Simulation summary

the gas-phase abstraction TaI5 + CH3 → TaI4 + CH3I by r2SCAN-D4//ωB97X-D3(BJ) (remark: the same calculation in ωB97M-V missed its lab check on activation energies; strong spin-orbit coupling is left out) => enthalpic barrier at 298 K from infinitely separated reactants along the doublet reaction path -2.2 kJ mol⁻¹
gas-phase reaction SnCl2(CO) → SnCl2 + CO by PBE0-D3(BJ) (remark: a ligand is only loosely held) => r(Sn-C), leaving ligand, reactant geometry 2.808 Å, sum of Wiberg-Mayer bond orders to the leaving ligand 0.25, net Bader charge on the leaving group in the reactant 0.02 e, electronic dissociation energy to unrelaxed fragments 24 kJ mol⁻¹
a regular In-O bond near the interface of amorphous SiO2 on amorphous InGaZnO4, 1.8 Å into the amorphous InGaZnO4 from interface 1, total charge 0, reaction: In-O + H2 → In-H + H-O by r2SCAN (remark: one path at one site in one model; not checked against measurements) => initial-state energy relative to the isolated neutral site and gas-phase H2 0.83 eV, TS energy referenced to the separated reactants, neutral site and gas-phase H2 1.09 eV, final-state energy relative to the isolated neutral site and gas-phase H2 1.03 eV
Ir (space group Fm-3m), H atoms randomly occupying interstitial sites, N_defects/N_sites = 12.0/100 by r2SCAN on PBEsol geometries => DOS at E_F 0.79 states/(eV atom)
AlN(0001) with every outermost Al singly capped (NH2:NH3 = 3:1), following NH2 → Br ligand exchange at 6.0 nm⁻², reaction NH2(surface) + 1/2 Br2(g) → Br(surface) + 1/2 N2(g) + H2(g), surface area of 1.00 nm² per cell by r2SCAN+rVV10 (remark: not checked against measurements; a rebuilt layer, which a real surface needn't reach; the polar slab has an unscreened field) => mean ΔE_rxn from zero up to this coverage -0.19 eV
bare W(110), ordered monolayer of the thiol C12H10S (R-SH → RS* + ½ H2, R = biphenyl-4-yl), 4.04 molecules per nm², 2 per cell by BEEF-vdW on rev-vdW-DF2 geometries (remark: not checked against measurements) => ΔE_rxn per molecule (vs uncoated surface + gas, negative if favourable) -2.52 eV, WF of the uncoated surface 5.07 eV
SrAu2 (space group Imma), r2SCAN-optimized geometry with lattice parameters a < b < c by r2SCAN+SOC => areal ballistic conductance for transport normal to the (001) plane 0.392 ×10¹⁵ S/m², areal ballistic conductance for transport normal to the (100) plane 0.410 ×10¹⁵ S/m², areal ballistic conductance for transport normal to the (010) plane 0.287 ×10¹⁵ S/m², areal ballistic conductance for transport normal to the (110) plane 0.406 ×10¹⁵ S/m², areal ballistic conductance for transport normal to the (101) plane 0.411 ×10¹⁵ S/m², areal ballistic conductance for transport normal to the (011) plane 0.352 ×10¹⁵ S/m²
SiO2/GaN (polar faces), N atom (bonded to 1 H at 1.01 Å and 3 Ga at 1.95 to 1.96 Å; bonded to the added H; 3.5 Å into the GaN from the interface at the N face (000-1) of GaN) at interstitial H (charge +1; 2.5 Å into the GaN from the interface at the N face (000-1) of GaN) in a stack by r2SCAN ΔSCF on HSE06 geometries (remark: atoms' shifts narrowly missed their lab check; one small model of the interface) => N 1s CLS vs. the mean BE in the defect-free GaN interior 1.31 eV
oxygen vacancy in 1:4:1 amorphous In-Ga-Zn oxide (In:Ga:Zn cation ratio), average of all samples by DD-PBE0 (remark: a learned potential made the glass; not checked against measurements) => E_C − ε(+2/0) with each charge state at its lowest-energy site 0.57 eV
gas-phase dissociative electron attachment e⁻ + MgH(OEt) → MgH⁻ + OEt by B2GP-PLYP-D3(BJ)//ωB97X-D3(BJ) (remark: not checked against measurements; a structure keeps a stray imaginary mode) => E_th (thermochemical, 0 K) 3.46 eV
InGaZnO4 in a low-density amorphous state at 5.53 g/cm³, O atom (bonded to 1 In, 1 Ga and 2 Zn; 3.91 Å from the defect) at an O vacancy (charge +2; the missing O was bonded to 3 Ga and 1 Zn; nearest metals Ga at 2.1 Å, Zn at 2.3 Å, Ga at 2.4 Å, Ga at 2.4 Å and Ga at 3.1 Å) by HSE06 on r2SCAN geometries (remark: such values missed their lab check; a learned potential made the glass) => ¹⁷O NMR quadrupolar coupling parameter C_Q -2.11 MHz
a-Al2O3 (7.2 OH/nm²), Mo(CO)6 adsorbed on a full inhibitor layer of aniline (bound by aniline + OH* → C6H6N* + H2O; 4.5 per nm²), less one molecule per cell,, at a gas pressure of 10 Pa, in a 1.11 nm² simulation cell by transition-state theory on optB88-vdW//r2SCAN+rVV10 (remark: not checked against measurements; one patch of a glass that a learned potential made; the slab has a lower form; with estimated vibrations) => log10 of the fractional coverage of physisorbed or chemisorbed intact molecules in equilibrium with the gas at 250 °C, not counting reactions -7.4
clean (010)-oriented β-Ga2O3 slab, reaction Ga(CH3COO)3* + 3 H* (on O) → Ga vacancy holding 3 H + Ga(CH3COO)3(g) at a top Ga atom (originally bonded to 3 O), surface area of 1.37 nm² per cell by HSE06-D3(BJ)//r2SCAN+rVV10 (remark: not checked against measurements; a state may be metastable; the surface is metastable, as it has a lower form) => desorption energy (E_des) of the etch product 5.09 eV
isolated neutral C–N diatomic system, state: lowest found, energy reference: free atoms by scalar-relativistic Hartree-Fock (remark: not checked against measurements) => pair interaction energy at an interatomic distance of 0.6 Å 70.89 eV, pair interaction energy at an interatomic distance of 0.7 Å 33.25 eV, pair interaction energy at an interatomic distance of 0.8 Å 12.88 eV, pair interaction energy at an interatomic distance of 0.9 Å 2.516 eV, pair interaction energy at an interatomic distance of 1 Å -2.201 eV
α-cristobalite SiO2(101) surface with 4.9 single silanol groups per nm², Al atom (in C3H9AlNO; bonded to O and N, and to 2 O of the surface) of the adsorbed product of the step O-AlMe(OiPr)* + NH3 → O-Al(NH2)(OiPr)* + CH4 (earlier: AlMe2(OiPr) monomer binds at O-H and loses Me as CH4), surface coverage 0.61 nm⁻² by PBEsol ΔSCF on r2SCAN+rVV10 geometries (remark: its lab check passed, but had no case like this; its calibration, in a metal, may not carry over; the product may have lower forms) => Al 2p3/2 core-electron binding energy (CEBE) from the adsorbate-free substrate's vacuum level on a scale anchored to one measured line 79.78 eV
the gas-phase dissociation TaF5(CO)⁺ (rearranged) → TaF4(CO)⁺ + F by ωB97M-V//ωB97X-D3(BJ) (remark: not checked against measurements) => dissociation energy D_0 1.73 eV
gas-phase dissociative ionization e⁻ + PtHMe3 → PtHMe2 + CH3⁺ + 2 e⁻ by PBE0-D3(BJ)//ωB97X-D3(BJ) (remark: not checked against measurements) => E_th (thermochemical, 0 K) 11.76 eV
monoclinic HfO2 (space group P21/c), point defect Ta_{Hf}, in the q = +1 charge state by r2SCAN => Ta displacement from the ideal lattice site 0.02 Å
process e⁻ + Ru(NH2)2 → Ru(NH2) + NH2⁻ (dissociative attachment, gas phase) by B2GP-PLYP-D3(BJ)//ωB97X-D3(BJ) (remark: not checked against measurements; a ground state's spin is unsure) => E_th (thermochemical, 0 K) 2.53 eV
amorphous In-Ga-Zn oxide (In:Ga:Zn = 3:1:1), O atom (neighbours Zn at 1.95 Å (which has 4 O), Zn at 1.96 Å (4 O), Zn at 2.05 Å (4 O), In at 2.23 Å (6 O); 2.9 Å from the defect) at an O vacancy (charge +2; the missing O was bonded to 2 In and 2 Zn; nearest metals In at 2.0 Å, Zn at 2.3 Å, Zn at 2.3 Å, In at 3.0 Å and Zn at 3.4 Å) by LAK with a full core hole on r2SCAN geometries (remark: such values missed their lab check; a learned potential made the glass; includes a lasting rearrangement of the glass) => O K-edge onset energy relative to that of the same atom in the defect-free cell 0.24 eV, shift of the intensity-weighted mean energy of the O K-edge absorption vs. the same atom with the defect absent 0.12 eV
a-TiO2 (4.1 OH/nm²), reaction [C4H9S]* + Ti(NMe2)4 → NMe2* + [C4H9S]Ti(NMe2)3 (Ti(NMe2)4 = tetrakis(dimethylamido)titanium) at a full inhibitor layer of butanethiol (bound by BuSH + OH* → C4H9S* + H2O; 2.7 per nm²), at a gas pressure of 10 Pa, in a 1.46 nm² simulation cell by transition-state theory on optB88-vdW//r2SCAN+rVV10 (remark: not checked against measurements; no saddle was found; one patch of a glass that a learned potential made; the products lie above the transition state; with estimated vibrations) => lg of the reactive collision probability at the surface at 250 °C -4.0
adsorbate-free Cu(111), C atom (in C2H6ClSi; bonded to 3 H and Si; one of 2 alike) of reacted SiMe2Cl2 (split into C2H6ClSi (on Cu) and Cl (on Cu)), surface coverage 1.14 nm⁻² by PBEsol ΔSCF on r2SCAN+rVV10 geometries (remark: not checked against measurements; other products may be lower) => core-level C 1s binding-energy shift (relative to C bonded to 3 H and Si in gaseous SiMe2Cl2, after adding the adsorbate-free surface's work function) -1.95 eV
an isolated pair of neutral Be and Cs atoms, lowest electronic state found, classical scattering by the repulsive part of the potential, by centre-of-mass energy by scalar-relativistic MP2 (remark: not checked against measurements) => σ_m at 100 eV 2.94 Å², σ_m at 300 eV 1.50 Å², σ_m at 1000 eV 0.647 Å², σ_m at 3000 eV 0.262 Å²
amorphous Si3N4 surface with 4.3 NH2 nm⁻² and 4.3 NH nm⁻², reaction [C4H10O3Si]H* + Ru(EtCp)2 → [C4H10O3Si]Ru(EtCp)* + EtCpH (Ru(EtCp)2 = bis(ethylcyclopentadienyl)ruthenium) at a full inhibitor layer of butyltrihydroxysilane (bound by Si(nBu)(OH)3 + NH2* → SiC4H11O3* + NH3; 3.4 per nm²), at a gas pressure of 10 Pa, in a 1.16 nm² simulation cell by transition-state theory on HSE06-D3(BJ)//r2SCAN+rVV10 (remark: not checked against measurements; its edge-sharing tetrahedra may be unusually reactive; one patch of a glass that a learned potential made; the slab has a lower form; with estimated vibrations) => log10 of the net rate per site in s⁻¹ at 150 °C, ignoring competing reactions -30.7, log10 of the net rate per site in s⁻¹ at 250 °C, ignoring competing reactions -25.2, log10 of the net rate per site in s⁻¹ at 350 °C, ignoring competing reactions -21.3
H-elimination step cyclo[CCH(O)CHCHCHCH]* → cyclo[CCCH(O)CHCHCH]* + H* on an Rh(211) slab by harmonic transition-state theory on r2SCAN+rVV10//rev-vdW-DF2 (remark: the same calculation in rev-vdW-DF2 missed its lab check on barriers; the slab's lower magnetic state isn't used) => base-10 logarithm of the forward reaction rate constant in s⁻¹ at 200 °C 7.9, base-10 logarithm of the forward reaction rate constant in s⁻¹ at 300 °C 8.8, base-10 logarithm of the forward reaction rate constant in s⁻¹ at 400 °C 9.5, log₁₀(k_−1/s⁻¹), reverse step, per site with θ = 1 for each reacting adsorbate, T = 300 °C 6.0
gas-phase reaction Mo(N(CH3)2)4 → Mo(N(CH3)2)3 + N(CH3)2 by a collision-limit estimate on ωB97M(2)//PBE0-D3(BJ) with Lindemann falloff (remark: not checked against measurements; the products need a change of spin) => log k upper limit (base 10, k in s⁻¹) at 300 °C and 100 Pa N2 -7.7
Si-C bond-breaking step in wet etching of low-k SiCOH (modeled by the Si(OH)3-CH3 cluster) by aqueous HF2⁻, extra explicit waters: 3, etchant: 1 M, mechanism: associative, path: alternative to the lowest found by ωB97M-V/C-PCM//B3LYP-D4 (remark: this method missed its lab check) => Gibbs free energy barrier at 25 °C (largest rise from the reactants or any preceding minimum) 160.9 kJ mol⁻¹
β-ZrF4 (-111) surface, reaction Zr* + 4 F* + 3 SiCl4(g) → Zr vacancy + ZrFCl3(g) + 3 SiFCl3(g) at a top Zr atom (originally bonded to 6 F), surface area of 1.80 nm² per cell by HSE06-D3(BJ)//r2SCAN+rVV10 (remark: r2SCAN+rVV10 missed its lab check on which materials etch) => overall reaction energy, normalised to the number of atoms removed 1.54 eV
Si0.5Ge0.5(100)-(2×1), with one H on each dimer atom, then modified (H replaced by F: 3.3 per nm²), recoil ejection of SiF from the surface, SiF with 3 Si-Ge bonds to the surface given a translational kick straight out along the normal, its Si starting 1.52 Å under the highest atom, in a 1.22 nm² cell at 0 K by r2SCAN molecular dynamics (remark: not checked against measurements) => estimated outward kinetic energy of the ejected SiF after a recoil of 7.502 eV 0.14 eV, estimated outward kinetic energy of the ejected SiF after a recoil of 8.494 eV 1.50 eV
wurtzite GaN co-doped with Be (25% of cation sites) and Si (25% of cation sites), zero stress, one Ga24Be12Si12N48 special quasirandom structure (SQS) by LDA (remark: not checked against measurements) => lattice parameter a 3.011 Å, lattice constant c 4.902 Å
wurtzite Al0.67Sc0.33N containing 16.7 at.% lanthanum relative to total cations, (0001) growth plane, 0% biaxial strain, one quasi-random Al24Sc16La8N48 simulation cell, free of domain walls by r2SCAN+rVV10 (remark: not checked against measurements) => elastic constant C11 207 GPa, elastic constant C12 125 GPa, elastic constant C13 115 GPa, elastic constant C33 198 GPa, elastic constant C44 71 GPa
zinc-blende BP, point defect Li_{i}, defects of charge +1 at 1 × 10²⁰ cm⁻³, no scattering by free electrons or holes by PBEsol (partly with r2SCAN force constants) + T-matrix and Boltzmann transport (remark: the same calculation in r2SCAN missed its lab check on dopants that give free carriers) => κ_L (300 K, boundary MFP 20 nm) 30.2 W/(m K), κ_L (300 K, boundary MFP 100 nm) 83.2 W/(m K), κ_L (300 K, boundary MFP 1000 nm) 205 W/(m K)